When the reaction O-H* + Si(nPr)Cl3 → O-Si(nPr)Cl2* + HCl (first ligand exchange) on hydroxylated (101) surface of α-cristobalite SiO2, 4.9 OH nm⁻², all single silanols (1.63 nm² cell) is calculated with transition-state theory on RPBE//r2SCAN+rVV10 (remark: r2SCAN+rVV10 missed its lab check on barriers; a higher saddle may lie on the way), the base-10 logarithm of the per-site rate (s⁻¹, per free site) of barrier crossing from the gas at 1 Torr and 100 °C is -20.0, the base-10 logarithm of the per-site rate (s⁻¹, per free site) of barrier crossing from the gas at 1 Torr and 200 °C is -16.0, the base-10 logarithm of the per-site rate (s⁻¹, per free site) of barrier crossing from the gas at 1 Torr and 300 °C is -13.5 and the base-10 logarithm of the per-site rate (s⁻¹, per free site) of barrier crossing from the gas at 1 Torr and 400 °C is -11.6.

We ran transition-state theory on HSE06-D3(BJ)//r2SCAN+rVV10 with a ωB97M-V cluster correction on the reaction C2H4(g) → C2H4* (addition to dangling bonds; one C atom bonds to each site) at the two atoms of one dimer (bare Ge and bare Ge) on otherwise H-terminated Ge(001)-(2×1) (2.56 nm² cell) (remark: r2SCAN+rVV10 missed its lab check on barriers) and found that its base-10 logarithm of the per-site rate (s⁻¹, per free site) of barrier crossing from the gas at 1 Torr and 300 °C is 2.5, its base-10 logarithm of the per-site rate (s⁻¹, per free site) of barrier crossing from the gas at 1 Torr and 400 °C is 2.5, its base-10 logarithm of the per-site rate (s⁻¹, per free site) of barrier crossing from the gas at 1 Torr and 500 °C is 2.4, its base-10 logarithm of the rate constant (s⁻¹) at 300 °C, with the adsorbed state as the initial state is 7.8, its base-10 logarithm of the rate constant (s⁻¹) at 400 °C, with the adsorbed state as the initial state is 8.5 and its base-10 logarithm of the rate constant (s⁻¹) at 500 °C, with the adsorbed state as the initial state is 9.0.

We ran transition-state theory on HSE06-D3(BJ)//r2SCAN+rVV10 with a CCSD(T) cluster correction on the etch step (*Si)2SiF2 + HF(g) → (*Si)SiF3 + *SiH (HF breaking the Si-Si back bond; once the site has reacted with 1 HF) on Si0.5Ge0.5(100)-(2×1):H (one H per dimer atom) (at the Si that starts bonded to F at 1.60, F at 1.61, Si at 2.34 and Si at 2.35 Å, whose 2.35 Å bond breaks, 1.22 nm² cell) (remark: r2SCAN+rVV10 missed its lab check on barriers; a lower path may exist; one random arrangement of the alloy) and found that its log10 reaction rate (s⁻¹ per free site, from gas, 1 Torr, 25 °C) is -23.9, its log10 reaction rate (s⁻¹ per free site, from gas, 1 Torr, 250 °C) is -12.4, its log10 reaction rate (s⁻¹ per free site, from gas, 1 Torr, 600 °C) is -6.1, its log10 of the forward rate constant (s⁻¹) at 25 °C, starting from the adsorbed reactant is -18.0 and its log10 of the forward rate constant (s⁻¹) at 250 °C, starting from the adsorbed reactant is -5.1.

When the etch step (*Si)2GeCl2 + Cl2(g) → (*Si)GeCl3 + *SiCl (Cl2 breaking the Ge-Si back bond; once the site has reacted with 1 Cl2; Ge in place of the reacting Si atom) on Si(100) 2×1 with both atoms of every dimer bearing one Cl (1.18 nm² cell) is calculated with transition-state theory on r2SCAN+rVV10 (remark: this method missed its lab check on barriers; a lower path may exist; includes the strain of a crowded layer), the log10 of the rate per empty site in s⁻¹ for gas-phase reactant at 1 Torr crossing the barrier at 25 °C is -4.9, the log10 of the rate per empty site in s⁻¹ for gas-phase reactant at 1 Torr crossing the barrier at 250 °C is -1.8, the log10 of the rate per empty site in s⁻¹ for gas-phase reactant at 1 Torr crossing the barrier at 600 °C is -0.1, the base-10 logarithm of the forward rate constant in s⁻¹ at 25 °C, with the adsorbed state as the initial state is 2.1 and the base-10 logarithm of the forward rate constant in s⁻¹ at 250 °C, with the adsorbed state as the initial state is 6.1.